With r²SCAN, we obtain for LaSb in P4/mmm a formation energy of -1.22 eV/atom. Experiment gives LaSb (NaCl type, Fm-3m) a formation enthalpy of -70.8 kcal/mol. With HSE06, we obtain for the neutral point defect Cd(Te) (next to 4 Cd) in ordered Cd0.75Zn0.25S0.5Te0.5 in P3m1 (32-atom cell) a theoretical widest gap near the Fermi level of 0.720 eV and a theoretical gap between filled and empty levels of 0.126 eV. With BEEF-vdW, we obtain for the neutral point defect C(i) in Ir3Ti4 in P63/m (28-atom cell) a density of states within about 0.4 eV of the Fermi level of 0.755 states/eV per atom. Calculations on Sb2InS4Cl in P-1 with PBEsol yield a mean electron effective mass of 0.24 m_e. With LDA, we obtain for a free-standing 2D crystal of SnHf2Se6 in P-31m (4 layers) (remark: doubtful) a work function of 5.96 eV. Calculations on CrCdTlCl6(11-20) in P312 (6.5 Å film) with HSE06 yield an ionization energy of 7.95 eV. With PET-OMat-S (machine-learned potential), we obtain for the neutral point defect v(Si) (site 1 of 3) in NiPt9Si5 in I-4m2 (30-atom cell, from the pure elements) a formation energy of 1.93 eV. With HSE06, we obtain for the (0001) face of rubidium hafnium chloride (Rb2HfCl6) in R-3 (11.6 Å film) (remark: doubtful: it includes the strain energy of another functional's geometry) a surface energy of 0.05 J/m2. With HSE06, we obtain for the (11-20) surface of Ir3Co in R-3m (8.0 Å film) a theoretical band gap of 0.00 eV. Calculations on Ga8Ag3CuV2Zr2 in Fmm2 with PBEsol yield a volume of 15.9 Å³/atom. With r²SCAN, we obtain for AuRb3KBr2Cl in Pm an elastic Debye temperature of 137.2 K. Calculations on the neutral point defect v(Rb) (10-fold site) in RbSO2H in C2/m (40-atom cell) with r²SCAN+rVV10 (remark: doubtful: the cell isn't fully relaxed) yield a net spin moment of the cell of 1 μB and a largest spin moment on one atom of 0.294 μB. With PBEsol, we obtain for Fe4CoSi in P4/mmm a density of states within about 0.2 eV of the Fermi level of 0.633 states/eV per atom, a spin polarisation near the Fermi level of 16.85 %, a shear modulus (Hill average) of 114.2 GPa, a Young's modulus (Hill average) of 294.5 GPa, an elastic constant C11 of 328.3 GPa and an elastic constant C12 of 175.0 GPa. With r²SCAN, we obtain for InCoTi2 in C2/m a density of states within about 0.2 eV of the Fermi level of 0.809 states/eV per atom. With rVV10, we obtain for In3Y10Te3 in P-62m a density of states within about 0.4 eV of the Fermi level of 0.833 states/eV per atom. With PBEsol, we obtain for the point defect Ta(Co) in L10 PtCo in P4/mmm (1 in 16) a density of states within about 0.4 eV of the Fermi level of 1.135 states/eV per atom, a spin polarisation near the Fermi level of -57.02 %, a net spin moment of the cell of 32.25 μB and a largest spin moment on one atom of 1.903 μB. With BEEF-vdW, we obtain for CuNb2Si2(100) in Immm (12.8 Å film) a work function of 4.52 eV. With HSE12s, we obtain for CoScGe(10-10) in P-62m (11.0 Å film) a density of states within about 0.2 eV of the Fermi level of 0.381 states/eV per atom. Calculations on the (001) surface of Pt8PdAl2 in C2/m (5.9 Å film) with r²SCAN yield a surface energy of 1.86 J/m2. Calculations on the point defect As(O) in 3R delafossite CuYO2 (1 in 14) with r²SCAN+D3(BJ) yield a net spin moment of the cell of 1 μB and a largest spin moment on one atom of 0.217 μB. Calculations on a (010) film of YAlO3 (about 11 Å thick (on the ordered crystal's own axes)) with vdW-DF3-opt1 yield an ionization energy of 6.39 eV. Calculations on SrCaPd6Ga in Cm with LDA yield a density of states within about 0.4 eV of the Fermi level of 0.406 states/eV per atom. With HSE06, we obtain for the point defect Te(P) (4-fold site) in Cd4CsP3 in P4/mmm (1 in 12) a theoretical widest gap near the Fermi level of 0.730 eV and a theoretical gap between filled and empty levels of 0.000 eV. With r²SCAN+rVV10, we obtain for the point defect Mn(Fe) in PtFeZr2Sb2 in I-42d (1 in 4) (remark: doubtful) a substitution energy of 0.49 eV.